Relaxed structures from a DFT study of amorphous Ta45Al30N25; melt-quenched

They can include metastable forms, forms that only their symmetry keeps from distorting, and reference structures, such as a clean host or a free molecule. Many lattices were held, and may come from another functional. Learned potentials proposed many of the starting structures, and made any amorphous part.

A cell of the glass (42 Al, 35 N and 63 Ta atoms), relaxed in PBEsol with its volume free:
140
Lattice="12.6121 0 0 0 12.6121 0 0 0 12.6121" pbc="T T T"
Ta 5.877 1.249 0.016
Al 2.468 10.097 0.091
Ta 10.218 4.089 0.164
Al 4.221 8.38 0.366
N 12.551 7.058 0.52
N 8.719 11.351 0.469
Ta 8.832 0.836 0.61
N 7.573 7.729 0.634
Al 11.562 8.673 0.586
Ta 5.062 11.079 0.846
Ta 2.671 0.246 0.944
Ta 2.883 3.985 0.899
N 1.774 2.206 1.209
Al 7.753 3.351 1.194
N 9.731 5.862 1.15
Ta 10.435 10.858 1.509
Ta 1.544 7.75 1.731
Ta 12.577 3.293 1.847
N 4.699 4.509 1.775
Al 11.573 6.082 1.961
Ta 9.196 7.722 2.001
Ta 6.363 8.598 1.985
Al 4.831 2.52 2.112
Ta 12.168 0.349 2.241
Ta 4.087 6.462 2.163
Ta 7.552 11.203 2.218
Ta 0.799 10.363 2.299
Al 10.015 2.507 2.508
Al 7.215 1.246 2.648
N 5.595 10.552 2.801
Ta 9.042 5.034 2.998
Ta 3.562 9.841 2.95
Ta 6.252 4.915 3.114
N 5.915 6.956 3.114
Ta 2.258 2.244 3.23
Ta 1.525 5.237 3.181
Al 11.449 8.737 3.219
Ta 4.975 0.019 3.346
Al 9.621 0.096 3.448
N 0.272 1.874 3.388
N 1.87 8.699 3.579
Al 2.271 12.188 3.636
N 3.259 6.183 4.01
Al 11.506 11.076 4.043
N 9.473 3.594 4.411
Ta 11.536 4.405 4.417
Ta 7.535 7.079 4.439
Ta 8.927 9.853 4.466
Al 10.14 7.059 4.573
Al 6.147 10.153 4.652
Al 4.481 2.25 4.837
Ta 7.409 2.99 4.751
N 5.516 3.896 4.793
N 0.424 5.75 4.775
Ta 4.739 7.429 4.844
N 4.364 9.441 4.99
Ta 0.114 0.746 5.124
Ta 1.187 9.964 5.101
Ta 7.6 0.168 5.226
N 5.687 11.865 5.238
Ta 3.641 4.665 5.33
Ta 1.898 7.178 5.279
N 7.279 8.905 5.499
Al 3.823 11.29 5.559
Ta 10.102 2.06 5.68
N 12.106 2.799 5.661
Al 1.383 3.162 5.84
N 12.259 11.204 5.845
N 0.275 8.262 5.936
Ta 9.162 4.812 6.235
N 8.334 11.184 6.216
Ta 11.166 9.264 6.316
Ta 10.287 11.956 6.258
Ta 6.398 5.049 6.391
Ta 11.946 6.419 6.404
N 7.962 6.522 6.433
Al 2.506 0.844 6.55
Ta 5.396 0.688 6.747
N 8.923 0.896 6.887
Ta 3.692 9.096 7.002
Ta 6.52 7.801 7.227
Al 8.449 9.641 7.247
Al 1.626 5.224 7.416
Ta 7.715 2.452 7.545
Ta 11.693 3.908 7.526
Al 9.477 7.279 7.489
Ta 4.166 6.277 7.601
Ta 0.743 11.443 7.623
Al 11.629 1.213 7.831
Al 4.488 3.188 7.763
Ta 1.161 8.405 7.886
N 7.901 4.505 7.994
Ta 7.813 12.279 8.161
N 5.764 11.981 8.287
Ta 3.679 11.68 8.388
N 4.808 8.203 8.52
N 2.306 10.075 8.518
Al 1.465 2.358 8.619
N 1.961 0.372 8.739
Al 10.783 11.475 8.799
Al 11.39 8.889 8.994
Ta 5.988 9.984 8.951
Al 12.056 6.29 9.134
N 7.929 1.404 9.436
Ta 9.481 4.94 9.366
N 4.268 5.203 9.416
Ta 6.441 4.653 9.482
N 10.916 0.848 9.591
Ta 5.71 1.353 9.639
Al 2.379 6.442 9.621
Al 7.875 7.595 9.733
Al 8.659 10.284 9.895
Ta 0.246 0.243 10.097
Al 11.402 2.742 10.05
Al 0.897 4.419 10.127
Ta 3.34 9.008 10.078
Al 0.903 10.257 10.118
Al 3.025 0.981 10.329
Ta 5.119 7.008 10.257
Al 9.339 0.468 10.499
Ta 3.706 3.612 10.592
N 9.835 3.532 10.786
Al 4.558 11.568 10.939
N 5.783 2.998 10.969
Al 10.315 7.33 10.951
Ta 7.947 2.767 11.07
Ta 0.585 7.839 11.141
Al 10.964 10.297 11.231
N 6.36 5.844 11.382
Al 6.061 9.324 11.533
N 1.767 0.342 11.646
Ta 7.2 11.758 11.691
Ta 1.097 2.356 11.882
Al 2.947 6.36 12.11
Ta 8.192 6.102 12.205
Ta 8.635 9.349 12.444
Al 11.313 1.335 12.514
Ta 5.666 4.343 12.522
Ta 0.28 11.626 12.514
Al 0.495 5.264 12.596

A cell of the glass (42 Al, 35 N and 63 Ta atoms), relaxed in PBEsol with its volume free:
140
Lattice="12.6051 0 0 0 12.6051 0 0 0 12.6051" pbc="T T T"
Ta 5.097 4.843 0.016
Ta 11.41 12.37 0.157
N 0.682 0.45 0.251
N 7.768 0.824 0.601
N 7.233 4.995 0.629
Ta 4.093 10.978 0.581
Al 8.943 10.981 0.601
N 0.021 10.581 0.672
Ta 4.051 2.055 0.817
Al 2.389 4.57 0.792
Al 0.971 7 0.825
Ta 7.044 2.808 1.017
N 11.005 8.361 0.988
Al 12.138 4.822 1.089
N 3.185 0.132 1.164
Ta 8.964 8.424 1.44
N 4.506 8.886 1.448
Ta 9.259 4.98 1.499
Ta 3.705 7.072 1.538
Ta 10.741 2.635 1.59
N 2.303 10.027 1.717
N 7.018 7.54 1.829
Ta 1.397 11.826 1.839
Ta 6.346 9.535 1.858
Ta 6.453 12.448 1.882
Ta 11.1 10.286 2.2
Ta 9.136 0.52 2.272
Al 6.504 5.806 2.259
Al 0.793 2.359 2.441
Ta 11.349 7.007 2.479
Al 4.336 4.404 2.614
N 5.087 11.119 2.577
Al 11.732 0.3 2.895
Ta 0.999 8.757 2.909
N 8.026 5.049 3.186
N 9.33 7.486 3.238
Ta 3.716 9.699 3.174
Al 8.45 10.564 3.194
Al 5.833 2.111 3.304
N 1.058 3.92 3.422
N 2.863 7.701 3.375
Al 3.274 2.024 3.547
Ta 1.698 5.864 3.498
Ta 8.787 3.089 3.631
Ta 11.661 4.362 3.739
N 2.707 11.72 3.773
Ta 7.385 8.038 3.94
N 9.097 1.161 4.291
Ta 4.676 12.266 4.322
Al 7.343 0.245 4.487
Ta 9.415 5.904 4.527
Ta 10.239 8.855 4.518
Ta 6.53 4.51 4.6
Ta 1.216 0.351 4.657
Al 12.426 10.56 4.829
N 11.864 12.549 4.871
Ta 11.013 1.98 4.998
Al 4.925 6.729 5.007
Al 12.166 6.864 4.999
Ta 9.922 11.971 4.956
N 10.062 3.939 5.117
Al 3.64 4.408 5.164
Ta 1.325 3.01 5.258
Ta 2.382 8.022 5.406
Al 2.502 10.659 5.392
Al 5.198 9.566 5.47
Ta 4.884 2.119 5.947
N 6.719 8.372 5.867
Ta 8.086 10.014 5.954
N 8.034 12.224 6.144
Al 7.446 6.554 6.339
N 6.55 3.29 6.362
Ta 1.401 5.414 6.444
Ta 8.51 3.985 6.601
Ta 11.302 4.645 6.739
Ta 5.942 11.895 6.832
Al 10.751 10.18 6.898
Al 3.094 0.29 6.953
Al 7.453 1.562 6.998
Ta 10.035 7.412 6.986
Al 0.062 8.426 6.966
Al 0.165 1.239 7.134
Ta 5.392 4.854 7.299
N 2.087 7.151 7.404
Al 10.174 1.741 7.635
Al 4.084 7.376 7.576
Ta 1.1 11.031 7.565
Ta 3.014 3.231 7.729
Ta 3.941 10.181 7.786
Ta 6.502 8.641 7.929
N 7.49 10.428 7.933
Al 8.834 11.908 7.893
N 0.171 5.197 8.156
Al 5.239 1.361 8.748
Al 11.444 11.911 8.712
N 4.696 12.048 8.689
N 3.931 4.587 8.939
Ta 2.002 8.659 8.926
Al 7.116 3.808 9.013
Ta 2.064 5.762 9.026
Ta 8.144 6.318 9.007
N 9.807 7.564 9.049
Al 9.786 3.806 9.15
Ta 0.346 3.365 9.202
Al 1.479 0.576 9.339
N 2.145 2.332 9.324
Ta 11.317 8.98 9.253
Ta 11.404 6.049 9.368
Ta 6.53 11.283 9.509
Ta 8.094 1.372 9.595
N 3.597 7.225 9.605
N 6.62 7.592 9.805
Ta 5.278 5.774 10.01
Ta 3.438 11.195 10.182
Al 11.236 1.408 10.266
Al 0.625 10.74 10.282
Ta 4.862 8.668 10.366
Al 9.525 11.633 10.625
Ta 3.073 3.6 10.72
Ta 8.823 8.576 10.671
N 7.987 10.417 10.742
Al 0.371 7.655 10.864
Al 5.811 2.816 11.034
N 8.631 6.54 11.13
Al 0.724 5.041 11.302
Ta 8.118 4.536 11.389
Ta 2.905 6.72 11.533
Al 10.878 4.026 11.555
N 3.622 9.71 11.616
Al 6.36 0.423 11.813
N 2.621 2.044 11.944
Al 2.342 0.196 11.984
N 4.905 6.985 12.013
Ta 11.214 9.644 11.999
Al 6.656 10.142 12.008
Ta 9.186 1.717 12.079
Ta 10.474 6.814 12.189
Ta 0.572 2.441 12.324
Ta 6.99 7.082 12.362
Ta 1.711 9.467 12.44

A cell of the glass (42 Al, 35 N and 63 Ta atoms), relaxed in PBEsol with its volume free:
140
Lattice="12.5988 0 0 0 12.5988 0 0 0 12.5988" pbc="T T T"
Ta 5.073 4.838 0.025
Ta 11.392 12.353 0.148
N 0.666 0.402 0.212
Al 8.801 10.95 0.439
N 7.75 0.737 0.533
N 7.207 4.953 0.627
Ta 4.076 2.082 0.779
Al 2.34 4.553 0.778
Al 0.917 6.982 0.754
N 0.155 10.319 0.848
Ta 4.038 11.127 0.78
N 10.953 8.347 0.919
Ta 7.061 2.759 0.989
Al 12.094 4.81 1.063
N 3.108 0.296 1.276
Ta 8.93 8.417 1.44
Ta 9.231 4.976 1.475
Ta 3.576 7.087 1.547
Ta 10.699 2.62 1.552
N 4.515 8.803 1.557
N 2.418 10.111 1.729
Ta 1.362 11.842 1.848
N 7.006 7.525 1.858
Ta 6.3 9.518 1.938
Ta 6.456 12.437 1.902
Ta 11.014 10.334 2.128
Ta 9.125 0.476 2.223
Al 6.484 5.786 2.256
Al 0.749 2.349 2.441
Ta 11.311 7.003 2.419
Al 4.291 4.42 2.6
Ta 0.972 8.871 2.675
N 5.073 11.13 2.662
Al 11.72 0.292 2.886
Al 8.413 10.549 3.138
N 8.01 5.029 3.175
N 9.314 7.475 3.218
Al 5.827 2.122 3.289
Ta 3.711 9.671 3.263
N 1.028 3.933 3.389
N 2.735 7.723 3.374
Al 3.266 1.992 3.503
Ta 1.603 5.893 3.459
Ta 8.776 3.067 3.613
Ta 11.626 4.375 3.718
N 2.734 11.693 3.834
Ta 7.379 8.008 3.941
N 9.132 1.14 4.259
Ta 10.222 8.884 4.432
Ta 4.704 12.268 4.401
Al 7.374 0.301 4.511
Ta 9.4 5.9 4.501
Ta 6.507 4.52 4.593
Ta 1.238 0.339 4.655
Al 12.526 10.465 4.758
N 11.878 12.523 4.841
Ta 9.958 11.911 4.88
Ta 11.032 1.976 4.978
Al 4.904 6.758 5.021
Al 12.133 6.961 4.993
N 10.043 3.93 5.097
Al 3.608 4.43 5.137
Ta 1.304 3.031 5.232
Ta 2.316 8.074 5.396
Al 5.268 9.582 5.5
Al 2.586 10.679 5.466
Ta 4.839 2.135 5.937
N 6.722 8.342 5.888
Ta 8.189 9.873 5.995
N 8.13 12.009 6.016
Al 7.431 6.546 6.329
N 6.508 3.329 6.362
Ta 1.387 5.479 6.399
Ta 8.501 4.007 6.575
Ta 11.285 4.678 6.7
Al 10.898 10.131 6.829
Al 3.076 0.317 6.918
Ta 6.111 11.872 6.853
Al 7.356 1.675 7.046
Ta 10.022 7.419 6.985
Al 0.195 1.217 7.107
Al 0.172 8.264 7.211
Ta 5.343 4.861 7.283
N 2.036 7.232 7.441
Al 4.072 7.398 7.549
Al 10.192 1.739 7.598
Ta 1.154 10.992 7.579
Ta 2.964 3.223 7.695
Ta 4.049 10.205 7.834
Al 8.909 11.894 7.826
N 7.638 10.359 7.942
Ta 6.55 8.619 7.986
N 0.158 5.211 8.115
Al 11.512 11.903 8.682
N 4.916 11.982 8.725
Al 5.235 1.307 8.774
N 3.892 4.548 8.92
Al 7.094 3.775 8.988
Ta 2.045 5.764 8.997
Ta 8.143 6.276 8.975
Ta 2.178 8.713 9.05
Al 9.782 3.81 9.119
N 9.725 7.59 9.074
Ta 0.323 3.382 9.15
Al 1.571 0.539 9.325
N 2.113 2.328 9.315
Ta 11.381 6.07 9.334
Ta 11.169 9.012 9.284
Ta 8.157 1.367 9.532
N 3.641 7.14 9.553
Ta 6.712 11.139 9.569
N 6.575 7.463 9.776
Ta 5.266 5.69 9.998
Al 11.238 1.398 10.241
Al 0.685 10.716 10.315
Ta 3.624 11.245 10.266
Ta 4.878 8.609 10.402
Ta 8.419 8.633 10.614
Al 9.607 11.641 10.589
Ta 3.033 3.602 10.705
Al 0.371 7.701 10.798
Al 5.802 2.814 11.023
N 8.534 6.577 11.118
Al 0.681 5.042 11.264
N 8.053 10.68 11.258
Ta 8.081 4.527 11.367
Al 10.831 4.046 11.534
Ta 2.885 6.686 11.499
Al 6.292 0.401 11.766
N 4.002 9.905 11.762
Al 2.355 0.229 12.001
Ta 9.166 1.71 12.029
N 2.569 2.08 11.954
N 4.865 6.965 12.021
Ta 11.263 9.659 11.968
Al 6.352 10.201 12.03
Ta 10.351 6.862 12.074
Ta 0.521 2.424 12.297
Ta 6.924 7.088 12.398
Ta 1.873 9.428 12.415

A cell of the glass (42 Al, 35 N and 63 Ta atoms), relaxed in PBEsol with its volume free:
140
Lattice="12.6043 0 0 0 12.6043 0 0 0 12.6043" pbc="T T T"
Al 0.62 5.148 0.122
N 5.32 12.078 0.104
Al 7.824 3.474 0.236
N 12.005 1.079 0.333
Ta 6.772 0.973 0.609
N 8.505 10.147 0.751
Ta 3.977 0.862 1.152
N 10.264 3.195 1.223
Al 2.452 3.464 1.166
Ta 8.151 5.998 1.183
Ta 1.023 7.861 1.222
Al 2.345 10.506 1.192
Ta 1.208 0.318 1.408
Al 5.416 5.727 1.36
Al 12.209 10.267 1.398
Al 8.701 11.962 1.363
Al 10.716 7.093 1.45
Ta 7.088 8.78 1.645
Ta 12.284 2.81 1.674
Ta 4.043 8.53 1.709
Al 2.868 6.089 1.865
Al 5.468 11.114 1.873
N 8.95 7.786 1.965
Ta 11.169 0.159 2.156
N 7.986 4.066 2.191
N 3.817 2.606 2.366
Al 5.832 2.731 2.374
Ta 8.837 1.953 2.469
Al 9.479 9.568 2.529
Ta 10.046 4.581 2.827
Ta 0.339 5.594 2.938
N 5.637 8.714 3.138
N 11.018 6.464 3.225
Al 2.214 2.09 3.283
N 0.914 7.616 3.386
N 12.061 3.855 3.46
Ta 3.984 4.32 3.559
Ta 1.454 9.602 3.622
Ta 3.496 12.023 3.572
Ta 6.504 0.296 3.65
Ta 6.893 4.958 3.748
Al 5.024 6.915 3.933
Ta 9.101 7.067 4.023
Ta 11.487 10.622 4.022
Al 9.095 12.043 3.967
N 9.485 3.019 4.127
N 11.268 0.138 4.229
Ta 0.821 0.161 4.245
Ta 6.948 10.086 4.214
Ta 4.139 9.485 4.374
Ta 11.352 2.274 4.485
N 4.749 0.717 4.709
Ta 11.9 7.616 4.746
Ta 2.314 6.984 4.886
N 0.589 10.923 5.147
Al 1.635 4.187 5.17
N 7.373 3.685 5.287
Ta 8.38 1.811 5.402
Ta 5.555 2.631 5.376
N 3.631 3.53 5.471
Ta 9.478 9.61 5.462
Ta 9.252 4.611 5.552
N 10.259 6.489 5.705
N 2.521 8.963 5.657
Al 3.089 0.954 5.76
N 5.655 9.688 5.821
Al 7.034 6.846 5.912
N 11.224 3.858 6.026
Ta 2.312 10.955 6.23
Ta 5.206 11.739 6.191
Ta 10.749 12.524 6.21
Ta 4.441 5.368 6.348
N 0.628 6.996 6.259
Al 7.981 11.83 6.257
Al 12.17 10.001 6.57
Al 0.654 1.553 6.668
Ta 11.712 5.598 6.783
Ta 4.351 8.71 7.143
Al 10.438 2.612 7.242
Ta 6.928 4.279 7.244
Ta 7.156 9.43 7.232
N 3.293 6.942 7.258
N 10.69 8.94 7.257
Ta 2.862 3.091 7.406
Ta 9.413 7.366 7.447
Al 6.791 1.553 7.614
Ta 1.732 5.611 7.575
Ta 1.586 8.42 7.58
N 11.742 11.547 7.744
N 1.959 12.077 7.966
Ta 9.687 10.653 8.079
Al 4.434 1.037 8.159
Al 9.056 0.694 8.259
N 5.383 5.292 8.336
N 0.025 5.339 8.736
Ta 6.885 6.76 8.688
Al 0.007 3.292 8.769
Ta 3.721 11.181 8.775
N 6.951 3.053 8.912
Ta 6.845 11.705 8.935
Al 11.708 0.461 9.025
Ta 0.697 10.828 8.966
Ta 1.95 1.116 9.224
Ta 11.475 8.627 9.216
Ta 3.945 6.498 9.263
Ta 4.886 3.551 9.417
Ta 10.815 5.927 9.474
N 8.804 7.011 9.493
Ta 5.488 9.044 9.687
Al 8.23 9.158 9.837
Al 2.268 4.069 9.865
Al 7.911 4.406 9.896
Al 2.715 9.045 9.878
Ta 10.14 2.561 10.043
N 10.083 9.965 9.988
Ta 1.136 6.597 10.202
N 5.387 11.068 10.255
Ta 7.32 1.579 10.4
N 9.721 4.489 10.369
N 5.716 7.088 10.445
Ta 9.432 11.997 10.554
Ta 4.777 0.389 10.888
Al 12.557 2.369 11.432
Al 6.168 5.45 11.413
Al 8.979 7.1 11.421
Al 2.141 11.862 11.353
Al 0.53 9.382 11.484
Al 2.743 2.104 11.623
Al 11.619 7.267 11.693
Al 11.942 12.008 11.836
Ta 3.469 5.075 11.909
Ta 7.09 10.915 11.878
N 8.24 0.206 11.974
Al 3.028 7.737 11.958
Ta 10.092 9.75 12.007
Ta 4.394 10.272 12.014
Al 5.251 2.939 12.119
Al 5.811 7.952 12.164
Ta 10.379 4.624 12.338
Ta 9.9 1.549 12.521
